Calculated properties

| Compound | Space group | Method | Density ρ [g/cm^3] | Formation energy ΔE$_{cp}$ relative to the most competing phases [meV per atom] | Energy of cohesion [eV per atom] |
|---|---|---|---|---|---|
| rhombohedral thallium silver oxide TlAgO$_{2}$ | R$\bar{3}$m | r²SCAN+rVV10 | 8.91 | 4 | 3.39 |